{"formula": "hexagonal LaOF (lanthanum oxyfluoride)", "sg": "P-62m, hexagonal", "xc": "DD-RSH-CAM with spin-orbit coupling", "calculated DD-RSH-CAM E_g(min. direct) − E_g(fundamental) [eV]": 0.00}
{"formula": "tetragonal BeMnF4", "sg": "I4_1/amd, tetragonal", "case": "double counting: following, kelvin: 600", "xc": "PBEsol+DMFT at 600 K", "magnetic-ion PDOS normalized to the total DOS at the poorer DMFT gap edge (0 when the gap is absent or determined by a wide band) [%]": 0.0, "mean persistent Mn moment (DMFT) [μ_B]": 4.9}